Relaxed structures from a DFT study of interstitial C near the interface of SiO2 on the polar faces of 4H-SiC (model 3)

They can include metastable forms and reference structures, such as a clean host or a free molecule. Learned potentials proposed many of the starting structures, and made any amorphous part.

A periodic cell (C183H16O124Si238, net moment 2 μB), relaxed in HSE06:
561
Lattice="10.6704 11.089 0 -11.524 11.089 0 -0.2774 0.1456 26.3739" pbc="T T T"
C 4.122 4.5 0.606
C 3.276 7.492 0.608
C 3.685 15.579 0.62
C 2.848 18.565 0.596
C -0.968 3.018 0.738
C -5.591 9.639 0.691
C 5.506 9.656 0.687
C -3.495 11.874 0.685
C 7.606 11.884 0.673
C -6.496 12.615 0.706
C 4.599 12.617 0.715
C -1.395 14.1 0.739
C -4.387 14.856 0.676
C 6.699 14.852 0.696
C 0.036 0.056 0.751
C 1.956 2.185 0.751
C 1.155 5.224 0.754
C -1.802 5.971 0.798
C -4.789 6.706 0.777
C 6.313 6.716 0.764
C 0.333 8.174 0.802
C -2.586 8.98 0.821
C 8.512 8.978 0.82
C -8.686 10.412 0.834
C 2.406 10.415 0.838
C -0.393 11.144 0.757
C 1.528 13.273 0.76
C 0.725 16.309 0.756
C -2.227 17.057 0.797
C -0.093 19.262 0.797
Si -7.811 13.843 1.238
Si -1.326 1.269 1.281
Si 0.726 3.501 1.345
Si -2.252 4.245 1.329
Si 2.866 5.744 1.273
Si -6.089 7.937 1.315
Si 5.014 7.948 1.308
Si -6.911 10.884 1.286
Si 4.182 10.889 1.292
Si -1.756 12.353 1.285
Si -4.788 13.118 1.314
Si 6.307 13.116 1.323
Si 3.283 13.839 1.254
Si 0.298 14.586 1.349
Si -2.675 15.332 1.325
Si -5.674 16.074 1.302
Si 5.414 16.07 1.318
Si 2.435 16.826 1.278
Si -0.106 6.458 1.376
Si -3.071 7.205 1.356
Si 2.026 8.664 1.385
Si -0.87 9.446 1.415
Si -3.924 10.18 1.378
Si 7.177 10.188 1.367
Si -0.532 17.546 1.373
Si -3.494 18.295 1.354
Si 1.604 19.747 1.375
Si -1.295 20.537 1.411
Si -9.899 11.635 1.624
Si 1.194 11.635 1.629
C 0.748 3.501 3.235
C -2.243 4.239 3.222
C 2.886 5.732 3.181
C -3.081 7.216 3.239
C -6.089 7.94 3.208
C 5.012 7.945 3.2
C -3.931 10.161 3.247
C 7.169 10.166 3.238
C -6.928 10.888 3.199
C 4.167 10.89 3.203
C -1.795 12.364 3.207
C 9.305 12.368 3.203
C -4.796 13.111 3.201
C 6.301 13.111 3.208
C 3.294 13.85 3.175
C -7.802 13.852 3.165
C 0.32 14.587 3.237
C -2.668 15.325 3.217
C -5.663 16.071 3.191
C 5.43 16.069 3.205
C 2.458 16.819 3.186
C -3.505 18.306 3.233
C -0.098 6.46 3.258
C 2.039 8.669 3.267
C -0.921 9.426 3.29
C -0.523 17.55 3.255
C 1.615 19.757 3.262
C -1.344 20.518 3.286
C -9.909 11.634 3.413
C 1.186 11.633 3.418
Si 2.46 4.003 3.829
Si -3.522 5.476 3.843
Si 4.586 6.218 3.828
Si 6.727 8.435 3.844
Si -5.223 11.387 3.849
Si 5.874 11.387 3.849
Si -3.085 13.598 3.838
Si 8.014 13.6 3.841
Si -6.087 14.346 3.816
Si 5.009 14.345 3.825
Si 2.031 15.091 3.834
Si -3.945 16.565 3.833
Si 4.156 17.305 3.839
Si 0.313 1.796 3.909
Si -0.532 4.737 3.865
Si 1.611 6.945 3.873
Si -1.371 7.697 3.885
Si -4.375 8.432 3.855
Si -7.354 9.171 3.865
Si 3.743 9.171 3.862
Si 0.765 9.888 3.949
Si -2.218 10.652 3.878
Si 8.882 10.656 3.872
Si -8.178 12.138 3.884
Si 2.916 12.138 3.891
Si -0.117 12.882 3.912
Si -0.958 15.826 3.861
Si 1.185 18.035 3.873
Si -1.795 18.788 3.878
Si 0.344 20.977 3.946
C 2.466 4.002 5.731
C -3.517 5.476 5.738
C 4.591 6.218 5.722
C -4.374 8.427 5.747
C 6.729 8.432 5.732
C -5.221 11.382 5.741
C 5.876 11.384 5.74
C -3.085 13.6 5.735
C 8.013 13.603 5.737
C -6.079 14.345 5.714
C 5.017 14.346 5.721
C 2.038 15.09 5.734
C -3.939 16.566 5.724
C 4.162 17.307 5.733
C 0.326 1.791 5.787
C -0.521 4.741 5.758
C 1.614 6.952 5.763
C -1.375 7.695 5.774
C -7.354 9.176 5.759
C 3.741 9.175 5.753
C 0.76 9.903 5.818
C -2.227 10.646 5.769
C 8.875 10.652 5.762
C -8.191 12.133 5.768
C 2.903 12.135 5.774
C -0.105 12.877 5.79
C -0.946 15.83 5.751
C 1.189 18.043 5.763
C -1.797 18.788 5.765
C 0.34 20.994 5.818
Si -4.799 13.11 6.347
Si 6.299 13.113 6.348
Si -2.654 15.333 6.349
Si -5.649 16.074 6.333
Si 0.764 3.515 6.387
Si -2.229 4.244 6.36
Si 2.892 5.722 6.371
Si -0.092 6.466 6.391
Si -3.086 7.2 6.371
Si -6.081 7.938 6.373
Si 5.023 7.94 6.355
Si 2.041 8.673 6.403
Si -0.952 9.414 6.417
Si -3.94 10.148 6.373
Si 7.163 10.151 6.362
Si -6.922 10.896 6.386
Si 4.173 10.895 6.381
Si -9.907 11.646 6.406
Si 1.186 11.642 6.408
Si -1.81 12.372 6.384
Si 9.292 12.378 6.384
Si -7.779 13.86 6.362
Si 3.317 13.863 6.369
Si 0.335 14.603 6.383
Si 5.442 16.073 6.35
Si 2.464 16.811 6.375
Si -0.516 17.556 6.384
Si -3.508 18.291 6.356
Si 1.619 19.761 6.41
Si -1.375 20.508 6.408
C -2.218 4.249 8.241
C 5.026 7.941 8.235
C 7.167 10.145 8.244
C -4.802 13.104 8.228
C 6.297 13.11 8.228
C -7.787 13.856 8.239
C 3.311 13.861 8.248
C -2.64 15.336 8.226
C -5.643 16.074 8.212
C 5.44 16.074 8.234
C -3.498 18.294 8.236
C -1.372 1.287 8.258
C 0.77 3.515 8.277
C 2.893 5.727 8.263
C -0.085 6.476 8.282
C -3.08 7.202 8.254
C -6.084 7.936 8.259
C -9.056 8.678 8.298
C 2.034 8.68 8.284
C -0.948 9.417 8.307
C -3.938 10.139 8.26
C -6.931 10.895 8.269
C 4.163 10.892 8.261
C -9.911 11.649 8.301
C 1.183 11.64 8.302
C -1.805 12.366 8.258
C 0.342 14.601 8.27
C 2.461 16.813 8.262
C -0.508 17.565 8.271
C -1.371 20.513 8.296
Si -3.934 3.755 8.834
Si 6.32 6.715 8.842
Si 7.588 11.876 8.848
Si -4.353 14.836 8.816
Si -0.1 0.061 8.928
Si 2.049 2.288 8.93
Si -0.94 3.009 8.883
Si 1.182 5.238 8.914
Si -1.793 5.98 8.886
Si -4.788 6.712 8.864
Si 3.321 7.461 8.884
Si -2.651 8.915 8.922
Si -5.651 9.66 8.888
Si 5.456 9.665 8.866
Si -8.635 10.405 8.921
Si 2.46 10.396 8.922
Si -0.531 11.144 8.932
Si -3.513 11.87 8.862
Si -6.52 12.629 8.88
Si 4.58 12.624 8.867
Si 1.62 13.369 8.917
Si -1.368 14.089 8.867
Si -7.348 15.567 8.852
Si 3.73 15.576 8.884
Si 0.76 16.327 8.906
Si -2.215 17.068 8.867
Si 2.884 18.527 8.918
Si -0.091 19.286 8.939
Si -3.072 20.007 8.906
Si 0.337 8.194 8.951
C -3.929 3.757 10.696
C -4.784 6.716 10.737
C 5.458 9.666 10.744
C -3.521 11.858 10.733
C 7.582 11.868 10.712
C 4.567 12.62 10.748
C -1.362 14.075 10.742
C -4.337 14.833 10.672
C -7.338 15.562 10.723
C -2.194 17.071 10.75
C -5.19 17.808 10.716
C -0.109 0.071 10.836
C -0.932 3.004 10.764
C 1.186 5.246 10.823
C -1.774 5.986 10.77
C 3.326 7.473 10.769
C -2.643 8.905 10.834
C -5.66 9.656 10.774
C -8.642 10.41 10.816
C 2.455 10.39 10.825
C -0.539 11.151 10.841
C -6.536 12.636 10.771
C -9.471 13.385 10.848
C 1.625 13.372 10.822
C 3.72 15.574 10.774
C 0.755 16.328 10.803
C 2.872 18.52 10.823
C -3.061 19.997 10.815
C 0.343 8.208 10.876
C -0.086 19.3 10.855
Si -2.209 4.251 11.316
Si -5.223 4.985 11.295
Si 2.931 5.728 11.313
Si 5.049 7.94 11.348
Si -4.8 13.114 11.279
Si 6.296 13.111 11.267
Si -2.625 15.332 11.29
Si -5.615 16.067 11.254
Si -3.082 7.158 11.427
Si -6.078 7.92 11.383
Si -3.945 10.141 11.385
Si 7.168 10.151 11.36
Si -6.931 10.902 11.403
Si 4.174 10.886 11.385
Si 1.183 11.643 11.435
Si -1.854 12.381 11.421
Si 9.24 12.389 11.409
Si 0.321 14.601 11.401
Si -3.487 18.25 11.414
Si 0.757 3.519 11.456
Si -0.083 6.486 11.486
Si -9.044 8.695 11.482
Si 2.055 8.671 11.52
Si -0.948 9.437 11.517
Si -9.917 11.653 11.451
Si -7.769 13.893 11.504
Si 3.337 13.863 11.464
Si 2.449 16.789 11.466
Si -0.505 17.567 11.451
Si -1.371 20.53 11.5
C -2.195 4.261 13.142
C 3.198 5.777 13.106
C -4.81 13.096 13.09
C 6.28 13.088 13.073
C -2.576 15.336 13.108
C -5.565 16.053 13.059
C 5.419 16.077 13.108
C 5.099 7.944 13.218
C 7.161 10.137 13.229
C -3.114 7.111 13.341
C -6.085 7.887 13.255
C -3.967 10.118 13.258
C -6.918 10.899 13.293
C 4.19 10.871 13.271
C -9.93 11.677 13.339
C 1.181 11.679 13.315
C -1.911 12.396 13.348
C 9.157 12.39 13.314
C 0.298 14.607 13.279
C -3.474 18.203 13.337
C 0.679 3.486 13.353
C -0.139 6.508 13.398
C -9.014 8.718 13.41
C 3.37 13.865 13.445
C 2.441 16.764 13.422
C -0.476 17.58 13.368
C 2.074 8.681 13.501
C -0.955 9.466 13.475
C -7.752 13.907 13.536
C -1.37 20.553 13.455
Si 4.847 6.2 13.764
Si -4.381 8.361 13.828
Si 6.793 8.397 13.806
Si -5.203 11.435 13.774
Si 5.899 11.424 13.751
Si -0.183 12.89 13.833
Si 7.842 13.745 13.84
Si -3.231 13.751 13.84
Si 0.187 1.761 13.852
Si -0.595 4.763 13.923
Si -3.578 5.266 13.867
Si 2.936 12.105 13.917
Si -5.86 14.414 13.897
Si 5.215 14.39 13.87
Si -0.987 15.851 13.872
Si -3.926 16.349 13.851
Si 4.202 17.23 13.854
Si -1.457 7.699 14.004
Si 3.87 9.145 13.97
Si -7.25 9.166 13.957
Si -10.295 9.971 14.046
Si -2.327 10.67 13.991
Si 8.781 10.676 13.975
Si -8.181 12.116 13.964
Si 1.97 15.004 14.027
Si 1.231 18.085 14.024
Si -1.795 18.777 13.992
Si 0.793 10.01 14.078
Si 2.268 3.76 14.327
C 2.426 5.572 14.259
Si 1.41 7.088 14.317
C -4.328 14.841 15.086
C 6.721 14.816 15.087
O 5.019 5.985 15.376
O 6.767 8.315 15.429
O 6.022 11.643 15.366
O -5.073 11.66 15.39
O -0.329 12.977 15.444
O -0.078 1.725 15.457
H -1.509 7.67 15.483
O -4.403 8.254 15.452
O 2.996 11.913 15.54
O -1.312 15.932 15.5
O 4.421 17.019 15.465
H -1.816 18.749 15.474
O -0.82 4.835 15.565
O -6.877 9.138 15.587
O 4.261 9.103 15.596
O -2.646 10.68 15.623
O 8.461 10.701 15.608
O -8.191 11.901 15.589
O -10.096 10.132 15.696
O 0.96 10.311 15.712
O 1.626 14.745 15.66
O 1.356 18.281 15.661
O 1.932 3.292 15.877
O 1.236 7.485 15.915
H -4.31 14.834 16.171
H 6.721 14.805 16.172
Si -3.989 11.097 16.448
Si 7.118 11.121 16.43
Si -5.554 8.739 16.479
Si 5.612 8.752 16.47
Si 0.589 13.765 16.506
Si 0.786 2.401 16.629
Si -9.191 11.145 16.614
Si 1.946 11.279 16.595
Si 4.734 6.1 16.955
Si -1.019 15.99 17.087
Si 4.277 17.128 17.061
Si -0.555 4.803 17.16
O 3.167 6.104 17.176
Si 1.434 17.851 17.22
Si 1.738 6.79 17.295
O -4.804 9.943 17.263
O 6.326 9.966 17.266
O 1.291 12.578 17.331
O -10.076 12.26 17.415
O 7.463 12.313 17.444
O -5.886 7.523 17.489
O 5.336 7.517 17.471
O -3.598 12.262 17.474
O -0.426 14.54 17.496
O 0.15 16.981 17.485
O 2.744 16.966 17.484
O -0.219 3.264 17.556
O 0.751 5.589 17.626
O -6.17 15.933 17.738
O -8.365 10.485 17.82
O 2.648 10.512 17.818
O 5.071 15.941 17.795
O -1.715 5.533 18.027
O -2.208 16.595 18.011
O 1.392 18.934 18.422
O 1.789 7.738 18.594
Si 7.16 12.748 18.948
Si -3.947 12.774 18.943
O -4.558 14.267 18.899
O 6.599 14.262 19.022
Si -5.865 15.188 19.134
Si 5.281 15.182 19.204
Si -8.533 10.526 19.431
Si 2.55 10.518 19.433
Si -1.916 17.362 19.438
O -1.019 18.729 19.439
Si -1.497 6.271 19.473
O -0.635 7.658 19.49
O -7.097 14.256 19.61
O 4.023 14.251 19.619
O -5.004 11.788 19.686
O 6.083 11.764 19.667
Si 0.481 19.296 19.725
Si 0.855 8.216 19.828
O -9.951 9.817 19.843
O 8.554 12.648 19.764
O -2.569 12.773 19.793
O -7.279 9.631 19.947
O 3.808 9.602 19.908
O 1.132 9.823 19.877
O -2.969 6.665 19.971
O -8.492 12.031 20.05
O -3.367 17.78 19.994
O 2.623 12.016 20.063
O -5.148 5.212 20.342
O -5.56 16.305 20.256
O -1.137 16.255 20.346
O -0.736 5.182 20.412
O 5.841 7.844 20.543
O -5.241 7.87 20.508
Si -7.708 13.27 20.749
Si -4.355 6.55 20.776
Si 3.405 13.261 20.754
Si -4.773 17.618 20.764
Si -6.327 8.941 21.05
Si 4.742 8.924 21.042
O 0.941 18.704 21.174
O 1.258 7.662 21.3
Si -5.262 11.701 21.294
Si 5.835 11.679 21.277
Si 8.624 12.714 21.369
Si -2.506 12.819 21.4
O -5.509 10.167 21.745
O 5.556 10.153 21.732
O -6.531 12.625 21.656
O 4.591 12.628 21.657
O -8.614 14.159 21.743
O -1.64 3.106 21.807
Si -0.763 4.448 21.849
O 2.487 14.134 21.75
Si -1.175 15.602 21.82
O -2.13 14.306 21.862
O 9.676 11.665 21.987
O -1.434 11.781 22.011
O 7.165 12.296 21.961
O -3.954 12.357 21.983
O 2.755 5.725 22.112
O -7.283 8.132 22.059
O 3.759 8.153 22.055
O 2.375 16.782 22.096
O -3.989 6.394 22.346
O -4.433 17.381 22.334
Si 2.049 18.358 22.304
Si 2.428 7.296 22.355
O 0.265 15.241 22.424
O 0.688 4.141 22.46
Si 2.288 4.265 22.629
Si 1.865 15.34 22.62
O -1.865 16.695 22.769
O -1.517 5.432 22.857
O 8.806 9.559 23.278
O -2.361 9.677 23.281
Si -2.88 6.005 23.441
Si 9.507 11.01 23.446
Si -3.287 17.037 23.41
Si -1.611 11.1 23.458
O 2.004 7.611 23.919
O 1.608 18.664 23.87
O -11.221 11.049 24.119
O -0.139 11.07 24.122
O 2.725 4.195 24.203
O -2.383 7.302 24.247
O 2.261 15.271 24.205
O -2.973 18.309 24.331
Si -3.016 8.747 24.43
O 8.57 11.843 24.45
O -3.702 15.897 24.449
Si -3.471 19.809 24.437
O 6.446 8.7 24.514
O -2.51 11.959 24.481
O -3.47 5.031 24.555
O -4.617 8.588 24.557
O 4.808 15.114 24.649
O -6.227 15.279 24.609
O -7.111 9.071 24.7
O 3.953 9.13 24.71
O -5.118 11.058 24.68
O 5.903 11.175 24.7
O -4.484 13.475 24.692
O 6.827 13.573 24.67
O 4.072 6.425 24.775
O 3.661 17.454 24.773
Si 3.921 4.841 25.113
Si -7.911 7.698 25.061
Si 3.171 7.749 25.085
Si 3.473 15.875 25.122
Si -5.695 9.64 25.215
Si 5.369 9.721 25.206
Si -3.949 12.068 25.21
Si 7.162 12.101 25.194
Si -4.766 14.953 25.195
Si 6.308 14.972 25.223
Si -10.701 11.491 25.572
Si 0.39 11.494 25.578
O 1.363 1.972 25.726
O 0.939 13.06 25.735
O -2.539 9.416 25.812
O 8.565 9.38 25.809
O -9.353 10.56 25.801
O 1.734 10.557 25.805
H -1.212 3.189 26.014
H 0.822 5.364 26.03
H 6.054 6.869 26.043
H -6.764 12.743 25.982
H 4.326 12.748 25.992
H -1.636 14.267 26.016
H 0.397 16.445 26.032
H -2.048 6.136 26.083
H -5.046 6.849 26.057
H 0.057 8.331 26.079
H -2.475 17.221 26.082
H -0.371 19.42 26.075
